Relaxed structures from a DFT study of Pt on Ga's site in GaAlSb2 (P-4m2)

They can include metastable forms and reference structures, such as a clean host or a free molecule. Learned potentials proposed many of the starting structures, and made any amorphous part.

A periodic cell (Al12Ga11PtSb24, charge +1), relaxed in r2SCAN+rVV10:
48
Lattice="-4.3383 -8.6766 -6.1288 4.3383 -8.6766 6.1288 -8.6766 4.3383 6.1288" pbc="T T T"
Al -6.516 -6.546 -3.136
Sb -6.394 -4.356 -1.593
Sb -2.144 -4.366 -1.592
Sb -2.226 -12.99 -1.541
Sb -6.502 -8.688 -1.549
Sb -2.188 -8.69 -1.542
Ga -0.042 -12.974 -0.047
Ga -8.637 -8.703 0.034
Ga -4.348 -8.685 -0.008
Ga -8.475 -4.368 0.004
Ga -4.276 -4.348 -0.038
Sb -0.029 -15.26 1.39
Sb 0.006 -2.126 1.385
Sb -4.372 -10.851 1.541
Sb -8.625 -6.524 1.535
Sb -4.332 -6.508 1.496
Sb 0.009 -6.521 1.538
Sb -8.635 -2.19 1.526
Sb -4.358 -2.179 1.489
Sb -0.008 -10.823 1.558
Al -10.854 -6.483 2.98
Al -2.182 -6.495 3.046
Al -10.864 -2.224 2.968
Al -2.16 -2.14 2.981
Al -2.196 -10.83 3.061
Al 2.166 -10.795 3.114
Al -6.471 -6.508 3.077
Al 2.169 -6.526 3.11
Al -6.483 -2.189 3.075
Al -6.506 -10.869 3.151
Sb -6.516 -8.664 4.641
Sb -2.281 -8.656 4.598
Sb -6.487 -4.345 4.621
Sb -2.177 -4.311 4.559
Sb -6.449 -0.017 4.613
Sb -6.386 -13.01 4.807
Sb 2.058 -8.658 4.799
Ga -8.681 -4.342 6.089
Ga -4.315 -4.325 6.141
Ga -0.046 -4.321 6.125
Ga -8.65 -0.04 6.05
Ga -4.383 -8.657 6.195
Ga -0.179 -8.662 6.15
Sb -4.335 -6.468 7.711
Sb -0.063 -6.478 7.67
Sb -4.323 -2.196 7.714
Al -2.187 -6.469 9.281
Pt -4.329 -4.346 12.107

A periodic cell (Al12Ga11PtSb24, charge +1, atomic moments summing to 1.1 μB), relaxed in r2SCAN+rVV10:
48
Lattice="-4.3383 -8.6766 -6.1288 4.3383 -8.6766 6.1288 -8.6766 4.3383 6.1288" pbc="T T T"
Pt -4.327 -8.68 -6.098
Al -6.531 -6.514 -3.059
Sb -2.178 -13.028 -1.525
Sb -6.509 -8.678 -1.517
Sb -2.168 -8.68 -1.515
Sb -6.511 -4.33 -1.525
Sb -2.188 -4.322 -1.534
Ga -4.339 -8.671 -0.001
Ga -8.686 -4.344 -0.001
Ga -4.346 -4.336 0
Sb -0.015 -15.234 1.538
Sb 0.006 -10.858 1.531
Sb -4.34 -10.848 1.521
Sb -8.673 -6.511 1.523
Sb -4.34 -6.507 1.518
Sb 0.003 -6.496 1.522
Sb -8.675 -2.164 1.516
Sb -4.34 -2.164 1.517
Sb -0.001 -2.134 1.53
Al -2.171 -10.851 3.054
Al -6.514 -10.849 3.052
Al -10.834 -6.503 3.061
Al -6.505 -6.508 3.059
Al -2.171 -6.504 3.051
Al -10.835 -2.18 3.056
Al -6.509 -2.172 3.052
Al -2.183 -2.163 3.065
Sb -6.559 -13.014 4.642
Sb -6.501 -8.687 4.599
Sb -2.16 -8.677 4.588
Sb -6.502 -4.339 4.597
Sb -2.162 -4.345 4.596
Sb -6.502 0.006 4.594
Sb 2.23 -8.67 4.652
Ga -8.673 -8.707 6.098
Ga -4.327 -8.681 6.112
Ga 0.01 -8.68 6.121
Ga -8.668 -4.338 6.108
Ga -4.331 -4.337 6.116
Ga -0.003 -4.332 6.126
Ga -8.679 0.023 6.085
Ga -4.34 0.002 6.127
Sb -4.334 -6.507 7.636
Sb -0.009 -6.5 7.647
Sb -4.337 -2.177 7.643
Al -6.489 -6.503 9.178
Al -2.18 -6.506 9.18
Al -6.497 -2.166 9.177

A periodic cell (Al12Ga11PtSb24, charge +3), relaxed in r2SCAN+rVV10 with forces of up to 0.16 eV/Å left:
48
Lattice="-4.3383 -8.6766 -6.1288 4.3383 -8.6766 6.1288 -8.6766 4.3383 6.1288" pbc="T T T"
Pt -4.33 -8.694 -6.018
Al -6.544 -6.532 -3.074
Sb -2.21 -4.371 -1.553
Sb -2.181 -13.015 -1.494
Sb -6.473 -8.702 -1.543
Sb -2.183 -8.711 -1.53
Sb -6.543 -4.358 -1.518
Ga -4.355 -12.996 0.003
Ga -4.334 -8.691 0.001
Ga -8.703 -4.369 0.046
Ga -4.361 -4.364 -0.016
Sb -0.053 -15.162 1.446
Sb 0.007 -2.245 1.423
Sb -8.664 -6.557 1.519
Sb -4.324 -6.519 1.51
Sb -8.686 -2.166 1.516
Sb -4.333 -2.193 1.506
Sb -4.353 -10.855 1.552
Sb 0.013 -10.817 1.576
Sb 0.019 -6.548 1.551
Al -10.847 -6.526 3.018
Al -6.482 -6.512 3.043
Al -10.871 -2.229 3.007
Al -6.505 -2.208 3.03
Al -2.165 -2.177 3.019
Al -2.175 -10.872 3.069
Al -6.543 -10.841 3.068
Al -2.161 -6.509 3.053
Sb -6.475 -8.677 4.602
Sb -2.126 -8.685 4.586
Sb -6.505 -4.353 4.593
Sb -2.153 -4.337 4.587
Sb -6.494 -0.033 4.579
Sb -6.628 -13.029 4.686
Sb 2.289 -8.662 4.699
Ga -8.684 -0.119 6.024
Ga -4.293 -8.691 6.106
Ga -8.652 -8.596 6.066
Ga -8.667 -4.351 6.084
Ga -4.33 -4.335 6.091
Ga -4.319 -0.017 6.08
Ga 0.018 -8.676 6.18
Sb -4.336 -6.503 7.614
Sb -4.327 -2.177 7.626
Sb -0.037 -6.473 7.671
Al -6.453 -6.529 9.193
Al -2.228 -6.536 9.194
Al -6.46 -2.14 9.184

A periodic cell (Al12Ga11PtSb24, charge -1), relaxed in r2SCAN+rVV10:
48
Lattice="-4.3383 -8.6766 -6.1288 4.3383 -8.6766 6.1288 -8.6766 4.3383 6.1288" pbc="T T T"
Al -2.148 -10.833 -3.026
Al -6.521 -6.495 -3.039
Al -2.161 -6.48 -3.038
Sb -2.176 -13.048 -1.543
Sb -6.539 -8.659 -1.489
Sb -2.143 -8.655 -1.501
Sb -6.469 -4.304 -1.52
Sb -2.154 -4.276 -1.521
Ga -0.028 -13.153 0.014
Ga -4.336 -8.661 -0.007
Ga -8.667 -4.316 -0.049
Ga -4.317 -4.308 0.011
Ga -8.687 -8.669 0.059
Sb 0.009 -10.889 1.498
Sb -4.335 -10.843 1.497
Sb -8.676 -6.468 1.531
Sb -4.353 -6.496 1.524
Sb -0.016 -6.43 1.49
Sb -8.677 -2.164 1.528
Sb -4.333 -2.132 1.525
Sb -0.01 -15.346 1.599
Sb 0.024 -1.98 1.595
Al -2.164 -10.839 3.041
Al 2.129 -6.543 3.05
Al -6.481 -10.889 3.063
Al 2.16 -10.792 3.052
Al -6.522 -6.51 3.081
Al -2.177 -6.497 3.053
Al -6.506 -2.136 3.07
Al -2.165 -2.142 3.086
Sb -6.524 -13.01 4.649
Sb -6.538 -8.705 4.604
Sb -2.209 -8.672 4.587
Sb 2.195 -8.661 4.638
Sb -6.504 -4.321 4.605
Sb -2.175 -4.338 4.602
Sb -6.492 0.047 4.616
Ga -4.368 -8.676 6.124
Ga -0.003 -8.682 6.052
Ga 0.004 -4.354 6.122
Ga -8.666 -4.318 6.141
Ga -4.336 -4.339 6.14
Ga -8.662 0.167 6.144
Sb 0.012 -6.533 7.63
Sb -4.328 -6.51 7.664
Sb -4.343 -2.183 7.682
Al -2.131 -6.455 9.185
Pt -4.339 -4.324 12.208

A periodic cell (Al12Ga11PtSb24, charge -1, atomic moments summing to 1.1 μB), relaxed in r2SCAN+rVV10:
48
Lattice="-4.3383 -8.6766 -6.1288 4.3383 -8.6766 6.1288 -8.6766 4.3383 6.1288" pbc="T T T"
Al -6.484 -6.511 -3.111
Al -2.198 -6.506 -3.106
Sb -2.17 -8.679 -1.556
Sb -6.433 -4.337 -1.56
Sb -2.189 -13.018 -1.545
Sb -6.507 -8.676 -1.548
Sb -2.13 -4.338 -1.547
Ga -0.042 -13.037 0.015
Ga -8.651 -8.693 0.027
Ga -4.333 -8.68 -0.019
Ga -8.574 -4.339 -0.019
Ga -4.29 -4.329 -0.018
Sb -0.004 -15.272 1.448
Sb 0.008 -2.089 1.444
Sb -4.352 -10.849 1.509
Sb -0.005 -10.843 1.524
Sb -8.656 -6.503 1.524
Sb -4.338 -6.507 1.504
Sb 0.002 -6.51 1.519
Sb -8.663 -2.178 1.529
Sb -4.342 -2.162 1.508
Al -10.87 -6.511 3.021
Al -2.14 -2.161 3.019
Al -6.488 -10.883 3.115
Al -2.182 -10.834 3.054
Al 2.15 -10.805 3.099
Al 2.151 -6.551 3.099
Al -6.499 -6.516 3.072
Al -2.178 -6.507 3.056
Al -6.496 -2.166 3.071
Sb -6.542 -8.68 4.619
Sb -2.257 -8.67 4.601
Sb -6.5 -4.339 4.606
Sb -2.182 -4.33 4.583
Sb -6.479 -0.002 4.617
Sb -6.439 -13.015 4.706
Sb 2.117 -8.68 4.697
Ga -0.088 -8.675 6.1
Ga -8.687 -4.341 6.111
Ga -4.332 -4.341 6.149
Ga -0.014 -4.348 6.118
Ga -8.655 0.021 6.138
Ga -4.392 -8.666 6.163
Sb -0.02 -6.513 7.647
Sb -4.336 -6.494 7.699
Sb -4.332 -2.188 7.697
Al -2.151 -6.469 9.246
Pt -4.332 -4.34 12.13

A periodic cell (Al12Ga11PtSb24, charge -3), relaxed in r2SCAN+rVV10 with forces of up to 0.17 eV/Å left:
48
Lattice="-4.3383 -8.6766 -6.1288 4.3383 -8.6766 6.1288 -8.6766 4.3383 6.1288" pbc="T T T"
Al -2.204 -10.897 -3.056
Al -6.428 -6.459 -3.092
Al -2.212 -6.43 -3.039
Sb -6.488 -8.66 -1.563
Sb -2.142 -8.665 -1.581
Sb -2.134 -13.062 -1.511
Sb -6.466 -4.308 -1.51
Sb -2.088 -4.288 -1.482
Ga -8.648 -8.678 0.002
Ga -4.304 -8.673 -0.036
Pt -12.958 -4.347 0.005
Ga -8.681 -4.313 -0.047
Ga -4.286 -4.299 -0.002
Ga -0.03 -13.073 0.117
Ga 0.031 -4.301 0.125
Sb 0.043 -15.288 1.495
Sb -4.335 -10.842 1.495
Sb 0 -10.832 1.51
Sb -8.687 -6.49 1.523
Sb -4.343 -6.5 1.508
Sb -0.001 -6.534 1.533
Sb -4.303 -2.138 1.53
Sb 0.038 -2.083 1.496
Sb -8.695 -2.171 1.551
Al -6.471 -10.892 3.1
Al -2.168 -10.827 3.061
Al 2.139 -10.792 3.102
Al 2.146 -6.588 3.107
Al -6.518 -6.524 3.073
Al -2.18 -6.527 3.075
Al -2.092 -2.192 3.05
Al -6.491 -2.133 3.064
Sb -6.567 -8.691 4.626
Sb -2.204 -8.681 4.63
Sb -2.183 -4.352 4.617
Sb -6.488 -4.327 4.598
Sb -6.51 0.025 4.63
Sb -6.545 -13.015 4.656
Sb 2.318 -8.696 4.662
Ga 0.078 -8.688 6.03
Ga -4.384 -8.676 6.146
Ga 0.019 -4.372 6.123
Ga -8.684 -4.336 6.114
Ga -4.335 -4.36 6.18
Sb 0.042 -6.55 7.636
Sb -4.335 -6.529 7.712
Sb -4.334 -2.166 7.688
Al -2.105 -6.455 9.218

A periodic cell (Al12Ga11PtSb24, charge -2, atomic moments summing to 0.6 μB), relaxed in r2SCAN+rVV10:
48
Lattice="-4.3383 -8.6766 -6.1288 4.3383 -8.6766 6.1288 -8.6766 4.3383 6.1288" pbc="T T T"
Al -6.479 -6.479 -3.064
Al -2.184 -10.867 -3.048
Al -2.185 -6.465 -3.039
Sb -2.164 -13.054 -1.532
Sb -6.523 -8.66 -1.524
Sb -2.153 -8.669 -1.537
Sb -6.473 -4.309 -1.516
Sb -2.134 -4.292 -1.504
Ga -8.674 -8.672 0.033
Ga -4.331 -8.668 -0.018
Ga -0.007 -8.67 0.003
Ga -8.678 -4.312 -0.048
Ga -4.311 -4.305 0.008
Ga -0.029 -13.126 0.055
Ga 0.014 -4.225 0.065
Sb -0.002 -10.874 1.497
Sb -4.335 -10.842 1.496
Sb -8.684 -6.476 1.525
Sb -4.351 -6.5 1.519
Sb -0.014 -6.476 1.503
Sb -8.686 -2.166 1.536
Sb -4.327 -2.134 1.527
Sb 0.015 -15.318 1.551
Sb 0.014 -2.031 1.551
Al -6.478 -10.887 3.075
Al -2.167 -10.834 3.052
Al 2.141 -10.802 3.071
Al 2.132 -6.562 3.071
Al -6.525 -6.515 3.078
Al -2.18 -6.509 3.063
Al -2.142 -2.168 3.073
Al -6.504 -2.137 3.069
Sb -6.526 -13.007 4.639
Sb -6.548 -8.698 4.61
Sb -2.213 -8.675 4.604
Sb 2.22 -8.682 4.63
Sb -6.507 -4.325 4.602
Sb -2.186 -4.346 4.612
Sb -6.505 0.032 4.621
Ga 0.022 -8.681 6.048
Ga -4.378 -8.674 6.136
Ga 0.005 -4.363 6.124
Ga -4.345 -4.349 6.157
Sb 0.022 -6.539 7.636
Sb -4.335 -6.516 7.684
Sb -4.341 -2.176 7.681
Al -2.124 -6.457 9.203
Pt -4.327 -4.337 12.208

A periodic cell (Al12Ga11PtSb24, atomic moments summing to 0.5 μB), relaxed in r2SCAN+rVV10:
48
Lattice="-4.3383 -8.6766 -6.1288 4.3383 -8.6766 6.1288 -8.6766 4.3383 6.1288" pbc="T T T"
Al -6.498 -6.52 -3.082
Sb -2.184 -13.037 -1.525
Sb -6.514 -8.667 -1.509
Sb -2.158 -8.67 -1.499
Sb -6.463 -4.33 -1.543
Sb -2.158 -4.292 -1.536
Ga -0.02 -13.091 -0.003
Ga -8.666 -8.669 0.039
Ga -4.342 -8.668 0.012
Ga -8.632 -4.34 -0.019
Ga -4.315 -4.316 -0.001
Sb 0.043 -15.304 1.537
Sb -0.008 -10.868 1.513
Sb -4.361 -10.847 1.535
Sb -8.649 -6.491 1.54
Sb -4.339 -6.492 1.52
Sb -0.016 -6.455 1.497
Sb -8.646 -2.169 1.529
Sb -4.323 -2.137 1.513
Sb 0.074 -2.042 1.536
Al 2.132 -6.511 3.043
Al -2.138 -2.13 3.042
Al -6.519 -10.877 3.107
Al -2.178 -10.837 3.054
Al 2.151 -10.799 3.052
Al -10.805 -6.499 3.094
Al -6.495 -6.5 3.079
Al -2.174 -6.489 3.055
Al -10.811 -2.165 3.079
Al -6.483 -2.152 3.069
Sb -6.527 -8.681 4.614
Sb -2.233 -8.662 4.592
Sb 2.115 -8.642 4.628
Sb -6.497 -4.324 4.611
Sb -2.163 -4.318 4.585
Sb -6.48 0.021 4.615
Sb -6.535 -13.009 4.741
Ga -4.37 -8.668 6.145
Ga -0.069 -8.659 6.095
Pt 4.25 -8.675 6.07
Ga -8.668 -4.322 6.127
Ga -4.324 -4.325 6.13
Ga -0.009 -4.33 6.13
Ga -8.661 0.095 6.111
Sb -4.332 -6.487 7.67
Sb -0.015 -6.496 7.657
Sb -4.341 -2.178 7.68
Al -2.169 -6.463 9.229

A periodic cell (Al12Ga11PtSb24, atomic moments summing to 1.7 μB), relaxed in r2SCAN+rVV10:
48
Lattice="-4.3383 -8.6766 -6.1288 4.3383 -8.6766 6.1288 -8.6766 4.3383 6.1288" pbc="T T T"
Pt -4.329 -8.678 -6.082
Al -6.507 -6.502 -3.076
Al -2.184 -6.503 -3.082
Sb -2.174 -13.021 -1.525
Sb -6.498 -8.679 -1.543
Sb -2.171 -8.681 -1.545
Sb -6.515 -4.333 -1.527
Sb -2.169 -4.333 -1.531
Ga -0.003 -13.002 -0.005
Ga -4.333 -8.676 -0.01
Ga -8.693 -4.339 0.001
Ga -4.339 -4.334 -0.007
Sb -0.009 -15.187 1.496
Sb -4.343 -10.846 1.518
Sb 0.002 -10.834 1.534
Sb -8.673 -6.511 1.519
Sb -4.337 -6.508 1.511
Sb 0.007 -6.523 1.529
Sb -8.681 -2.166 1.521
Sb -4.336 -2.168 1.515
Sb -0.002 -2.178 1.49
Al -10.857 -6.517 3.043
Al -2.162 -2.175 3.049
Al -6.511 -10.849 3.072
Al -2.175 -10.846 3.061
Al -6.503 -6.506 3.06
Al -2.172 -6.508 3.058
Al -6.505 -2.171 3.053
Sb -6.562 -13.012 4.639
Sb -6.508 -8.675 4.601
Sb -2.166 -8.677 4.595
Sb 2.235 -8.678 4.648
Sb -6.501 -4.336 4.595
Sb -2.174 -4.342 4.596
Sb -6.505 -0.004 4.595
Ga -4.334 -8.677 6.125
Ga 0.015 -8.678 6.122
Ga -8.678 -4.341 6.107
Ga -4.337 -4.338 6.133
Ga -0.006 -4.338 6.125
Ga -8.672 -0.02 6.117
Ga -4.331 0.003 6.116
Sb -4.335 -6.509 7.649
Sb -4.333 -2.165 7.646
Sb -0.008 -6.503 7.651
Al -6.497 -6.499 9.197
Al -2.176 -6.5 9.202
Al -6.495 -2.177 9.198

A periodic cell (Al12Ga11PtSb24, charge +2, atomic moments summing to 0.6 μB), relaxed in r2SCAN+rVV10:
48
Lattice="-4.3383 -8.6766 -6.1288 4.3383 -8.6766 6.1288 -8.6766 4.3383 6.1288" pbc="T T T"
Pt -4.33 -8.682 -6.11
Al -6.532 -6.531 -3.101
Sb -2.18 -4.359 -1.569
Sb -6.47 -4.345 -1.559
Sb -2.213 -12.992 -1.521
Sb -6.491 -8.688 -1.544
Sb -2.188 -8.691 -1.536
Ga -8.644 -8.695 0.008
Ga -4.343 -8.681 -0.002
Ga -8.59 -4.361 0.022
Ga -4.323 -4.354 -0.024
Sb -0.033 -15.176 1.432
Sb 0.006 -2.205 1.419
Sb -4.363 -10.846 1.548
Sb -8.644 -6.53 1.529
Sb -4.329 -6.51 1.506
Sb 0.009 -6.529 1.542
Sb -8.655 -2.174 1.523
Sb -4.342 -2.182 1.498
Sb -0.003 -10.815 1.566
Al -10.846 -6.494 3.003
Al -2.174 -6.496 3.05
Al -10.857 -2.214 2.994
Al -2.167 -2.155 3.009
Al -6.525 -10.845 3.11
Al -2.188 -10.835 3.067
Al -6.477 -6.503 3.062
Al -6.49 -2.196 3.053
Sb -6.492 -8.664 4.624
Sb -2.2 -8.659 4.602
Sb -6.498 -4.344 4.609
Sb -2.167 -4.322 4.576
Sb -6.461 -0.026 4.598
Sb -6.503 -13.019 4.737
Sb 2.17 -8.653 4.739
Ga -8.661 -0.078 6.031
Ga -8.691 -8.6 6.063
Ga -8.678 -4.342 6.087
Ga -4.326 -4.325 6.118
Ga -0.036 -4.313 6.133
Ga -4.338 -8.667 6.159
Ga -0.077 -8.664 6.169
Sb -4.334 -6.477 7.664
Sb -0.048 -6.47 7.673
Sb -4.326 -2.188 7.676
Al -6.485 -6.489 9.212
Al -2.208 -6.508 9.236
Al -6.489 -2.151 9.207

A periodic cell (Al12Ga11PtSb24, charge -3), relaxed in r2SCAN+rVV10:
48
Lattice="-4.3383 -8.6766 -6.1288 4.3383 -8.6766 6.1288 -8.6766 4.3383 6.1288" pbc="T T T"
Al -2.305 -10.885 -3.184
Al -6.495 -6.472 -3.096
Al -2.283 -6.54 -3.123
Sb -2.189 -13.107 -1.621
Sb -6.554 -8.665 -1.551
Sb -2.179 -8.716 -1.591
Sb -2.168 -4.438 -1.524
Sb -6.537 -4.316 -1.528
Ga -4.343 -8.654 -0.065
Ga -8.749 -4.31 -0.06
Ga -0.133 -12.907 0.037
Ga -4.355 -4.331 -0.019
Ga -0.071 -8.501 0.064
Ga -0.075 -4.283 0.147
Sb -0.05 -1.857 1.265
Sb -0.065 -15.153 1.424
Sb -4.266 -10.846 1.422
Sb -0.022 -10.755 1.487
Sb -8.71 -6.48 1.505
Sb -4.345 -6.511 1.514
Sb -8.732 -2.164 1.517
Sb -4.405 -2.195 1.565
Sb 0.225 -6.431 1.685
Al 2.122 -10.998 3.015
Al -6.392 -10.881 2.984
Al -2.098 -6.496 2.987
Al -2.105 -2.123 2.964
Al -2.162 -10.827 3.053
Al -6.537 -6.526 3.068
Al -6.568 -2.185 3.103
Sb 1.842 -8.939 4.527
Sb -2.187 -4.31 4.536
Sb -6.564 -12.993 4.554
Sb -6.623 -8.713 4.578
Sb -2.305 -8.655 4.581
Sb -6.565 -4.357 4.631
Sb -6.578 -0.001 4.634
Ga -4.458 -8.673 6.109
Ga -0.157 -8.736 6.136
Ga -0.002 -4.391 6.065
Ga -4.346 -4.322 6.126
Ga -4.385 0 6.146
Sb -0.015 -6.545 7.621
Sb -4.345 -6.514 7.651
Sb -4.307 -2.186 7.694
Al -2.153 -6.501 9.205
Al -5.444 -2.506 10.135
Pt -4.54 -3.999 11.855

A periodic cell (Al24Ga23PtSb48, charge +1), relaxed in r2SCAN+rVV10:
96
Lattice="8.6766 0 -12.2576 4.3383 13.0149 -6.1288 8.6766 4.3383 12.2576" pbc="T T T"
Sb 10.891 8.703 -13.85
Sb 10.866 13.021 -13.812
Sb 15.186 13.02 -13.806
Ga 13.022 8.675 -12.277
Ga 13.027 13.012 -12.273
Pt 8.747 0.063 -12.177
Sb 8.524 2.232 -10.815
Sb 13.007 6.5 -10.764
Sb 8.68 6.557 -10.77
Sb 8.721 10.846 -10.777
Sb 13.035 10.844 -10.753
Sb 17.398 15.215 -10.703
Al 10.761 2.129 -9.28
Al 10.84 6.488 -9.222
Al 6.548 10.772 -9.244
Al 10.87 10.825 -9.212
Al 15.195 10.844 -9.2
Al 15.201 15.185 -9.2
Sb 10.817 4.304 -7.698
Sb 6.538 8.63 -7.67
Sb 10.864 8.652 -7.666
Sb 15.19 8.67 -7.666
Sb 10.835 13.001 -7.679
Sb 15.19 13.016 -7.663
Sb 6.485 4.34 -7.622
Sb 6.45 12.868 -7.635
Ga 12.996 4.321 -6.16
Ga 4.371 8.6 -6.157
Ga 13.01 13.025 -6.153
Ga 8.679 4.329 -6.136
Ga 8.7 8.66 -6.145
Ga 13.03 8.674 -6.14
Ga 8.666 12.987 -6.138
Ga 17.363 13.026 -6.142
Sb 4.416 10.827 -4.757
Sb 4.305 2.13 -4.579
Sb 8.683 2.165 -4.615
Sb 4.34 6.471 -4.589
Sb 8.688 6.498 -4.617
Sb 13.011 6.492 -4.616
Sb 8.701 10.829 -4.623
Sb 13.009 10.859 -4.635
Sb 17.347 10.858 -4.614
Sb 13.006 15.189 -4.623
Sb 17.36 15.198 -4.621
Al 19.578 15.233 -3.157
Al 6.504 2.161 -3.078
Al 6.52 6.489 -3.071
Al 10.849 6.505 -3.073
Al 15.184 6.543 -3.058
Al 6.532 10.846 -3.094
Al 10.86 10.85 -3.072
Al 15.168 10.89 -3.096
Al 15.179 15.206 -3.085
Sb 15.141 8.725 -1.55
Sb 2.14 4.313 -1.529
Sb 6.51 4.325 -1.53
Sb 10.871 4.342 -1.532
Sb 6.503 8.672 -1.548
Sb 10.831 8.681 -1.542
Sb 10.848 13.022 -1.537
Sb 15.181 13.042 -1.539
Sb 15.284 4.413 -1.409
Ga 17.383 13.052 -0.07
Ga 4.322 4.324 -0.023
Ga 8.69 4.342 -0.008
Ga 13.035 4.379 0.027
Ga 8.671 8.696 -0.019
Ga 12.98 8.699 -0.011
Ga 17.299 8.762 -0.042
Ga 8.69 13.046 -0.002
Ga 13.015 13.027 -0.007
Sb 4.297 2.154 1.495
Sb 8.655 6.523 1.501
Sb 12.969 6.545 1.53
Sb 8.68 10.866 1.506
Sb 13.01 10.859 1.516
Sb 13.027 15.195 1.518
Al 6.484 2.161 3.033
Al 6.49 6.502 3.046
Al 15.188 10.818 3.039
Al 10.801 6.531 3.069
Al 15.115 6.543 3.085
Al 10.841 10.86 3.057
Al 10.914 15.234 3.129
Sb 6.49 4.33 4.579
Sb 10.837 4.352 4.592
Sb 10.833 8.694 4.611
Sb 10.865 13.022 4.605
Ga 8.659 4.334 6.108
Ga 13.02 4.34 6.103
Ga 8.666 8.681 6.134
Ga 12.98 8.652 6.157
Sb 8.66 6.5 7.643
Al 10.781 6.444 9.241
Al 10.836 10.834 9.183

A periodic cell (Al24Ga23PtSb48, charge -1), relaxed in r2SCAN+rVV10:
96
Lattice="8.6766 0 -12.2576 4.3383 13.0149 -6.1288 8.6766 4.3383 12.2576" pbc="T T T"
Al 10.93 10.922 -15.405
Sb 10.889 8.707 -13.851
Sb 10.847 13.037 -13.786
Sb 15.2 13.015 -13.777
Ga 8.719 8.667 -12.318
Ga 13.017 8.673 -12.268
Ga 13.022 13.014 -12.27
Sb 8.677 6.484 -10.776
Sb 13.001 6.498 -10.75
Sb 8.714 10.828 -10.792
Sb 8.583 2.085 -10.697
Sb 13.028 10.847 -10.739
Sb 17.364 15.196 -10.74
Al 10.775 2.151 -9.218
Al 6.52 6.495 -9.201
Al 10.828 6.495 -9.213
Al 15.198 10.845 -9.195
Al 10.849 10.855 -9.214
Al 6.472 2.23 -9.144
Sb 10.834 4.327 -7.67
Sb 6.507 8.656 -7.667
Sb 10.822 8.684 -7.689
Sb 15.183 8.673 -7.659
Sb 15.196 13.022 -7.654
Sb 6.464 4.366 -7.595
Sb 6.387 12.835 -7.64
Sb 10.826 13.012 -7.647
Ga 12.985 8.701 -6.177
Ga 8.597 12.967 -6.175
Ga 4.343 0.006 -6.13
Ga 8.674 4.345 -6.135
Ga 12.994 4.34 -6.147
Ga 4.305 4.366 -6.063
Ga 8.668 8.679 -6.143
Ga 4.373 8.78 -6.087
Ga 13.017 13.019 -6.14
Ga 17.382 13.036 -6.139
Sb 12.958 6.544 -4.667
Sb 4.28 2.148 -4.557
Sb 8.669 2.174 -4.61
Sb 8.661 6.517 -4.607
Sb 4.321 6.555 -4.581
Sb 8.714 10.836 -4.599
Sb 13.029 10.85 -4.618
Sb 17.357 10.858 -4.615
Sb 4.52 10.985 -4.626
Sb 13.015 15.192 -4.609
Sb 17.398 15.232 -4.644
Al 6.491 2.156 -3.072
Al 10.849 2.175 -3.077
Al 6.498 6.507 -3.058
Al 10.828 6.507 -3.075
Al 15.106 6.535 -3.136
Al 10.872 10.831 -3.067
Al 15.193 10.84 -3.071
Al 19.511 10.823 -3.053
Al 10.814 15.167 -3.096
Al 15.219 15.198 -3.096
Al 6.583 10.814 -3.011
Sb 15.266 4.431 -1.587
Sb 2.118 4.293 -1.511
Sb 6.483 4.33 -1.529
Sb 10.853 4.345 -1.526
Sb 6.538 8.654 -1.482
Sb 10.851 8.671 -1.518
Sb 15.172 8.669 -1.537
Sb 10.846 13.009 -1.535
Sb 15.2 13.025 -1.55
Ga 13.088 4.386 -0.071
Ga 4.304 4.309 -0.011
Ga 8.669 4.335 -0.02
Pt 17.323 4.375 -0.012
Ga 17.306 8.588 0.032
Ga 8.701 8.67 0.03
Ga 13.018 8.673 0.002
Ga 8.681 13.021 0.003
Ga 13.024 13.019 -0.022
Sb 4.287 2.132 1.501
Sb 8.681 6.497 1.534
Sb 13.015 6.514 1.527
Sb 8.701 10.86 1.539
Sb 13.024 10.856 1.516
Sb 13.014 15.179 1.508
Al 15.224 15.12 2.988
Al 6.496 6.5 3.052
Al 10.853 6.51 3.068
Al 10.872 10.88 3.087
Al 10.852 15.25 3.068
Sb 6.493 4.325 4.586
Sb 10.853 4.34 4.602
Sb 10.851 8.69 4.612
Sb 10.887 13.07 4.616
Ga 8.671 4.328 6.112
Ga 8.679 8.674 6.128
Sb 8.644 6.502 7.642
Al 10.76 6.413 9.257
